First-principles data

* nickel monoaluminide (NiAl) (space group Pm-3m), vacancy-mediated migration of W, replacing nickel, with a nickel-site vacancy as its partner: PBEsol on r²SCAN geometries (remark: not checked against measurements; an upper bound; activation energies built on it missed their lab check) migration barrier (in all three dimensions) 2.68 eV, top of the highest hop in which the guest moves (above the lowest guest-vacancy pair) 2.68 eV
* diffusion of the Co self-interstitial in bulk fluorite CoSi2: PBEsol (remark: not checked against measurements) migration barrier 2.58 eV
* ruthenium aluminide (RuAl) (space group Pm-3m), vacancy-mediated migration of Mo, replacing aluminum, with an aluminum-site vacancy as its partner: r2SCAN (remark: not checked against measurements; activation energies built on it missed their lab check) migration barrier (in all three dimensions) 4.24 eV, top of the highest hop in which the guest moves (above the lowest guest-vacancy pair) 4.24 eV
* molybdenum disilicide (MoSi2) (space group I4/mmm), diffusion of interstitial Sn: PBEsol on r²SCAN geometries (remark: not checked against measurements; a lower, disordered structure isn't counted) migration barrier (within the (001) plane) 2.35 eV, upper bound on the migration barrier (in all three dimensions) 3.77 eV
* C54 titanium disilicide, diffusion of interstitial He, path: the lowest for long-range travel: PBEsol (remark: not checked against measurements) migration barrier 0.32 eV
* diffusion of the Si vacancy along the coincidence interface of B20 CoSi(001) with Ti(0001), 6:15 surface unit cells, twist angle 0°, in-plane strain in Ti of 3.4% and -0.5%: RPBE (remark: the same calculation in r2SCAN missed its lab check; an idealized interface; metastable, as the host can rebuild around the defect; not relaxed in its magnetic state; the interface was relaxed in a higher electronic state) migration barrier (along [010]) 1.40 eV
* dititanium nitride (Ti2N) (space group P42/mnm), diffusion of interstitial Ge: PBEsol on r²SCAN geometries (remark: not checked against measurements; a lower, disordered structure isn't counted) migration barrier (along [001]) 0.21 eV, migration barrier (in all three dimensions) 3.04 eV, solution energy at the highest saddle (against bulk Ge) 3.56 eV, energy of the true interstitial above the lowest form, where it takes a host atom's site 0.00 eV, migration barrier as a true interstitial, never resting on a host atom's site 0.21 eV
* Cu (space group Fm-3m), Al migration by the vacancy mechanism, on Cu's site, paired with a vacancy of Cu: RPBE on r²SCAN geometries (remark: not checked against measurements) migration barrier (in all three dimensions) 0.65 eV, top of the highest hop in which the guest moves (above the lowest guest-vacancy pair) 0.57 eV, solute-vacancy binding energy (positive if they attract) 0.04 eV
* monoclinic zirconium dioxide, diffusion of interstitial Ti, path: the lowest for long-range travel along one line, charge +4: PBEsol (remark: not checked against measurements) migration barrier 2.19 eV
* titanium trialuminide (TiAl3) (space group I4/mmm), vacancy-mediated migration of Pt, replacing aluminum, with an aluminum-site vacancy as its partner: PBEsol on r²SCAN geometries (remark: not checked against measurements; an upper bound; activation energies built on it missed their lab check) migration barrier (within the (001) plane) 1.53 eV, upper bound on the migration barrier (in all three dimensions) 1.99 eV, top of the highest hop in which the guest moves (above the lowest guest-vacancy pair) 1.59 eV
* rhodium aluminide (RhAl) (space group Pm-3m), Rh-Al divacancy: PBEsol (remark: the same calculation in r2SCAN missed its lab check on diffusion in compounds) migration barrier 1.92 eV, activation energy of diffusion, formation plus migration (stoichiometric crystal at 300 °C) 4.00 eV, migration barrier counted from the lowest metastable state on its path 1.77 eV
* bcc molybdenum, vacancy-assisted diffusion of substitutional Ga on Mo sites, path: the lowest for long-range travel: PBEsol migration barrier 1.45 eV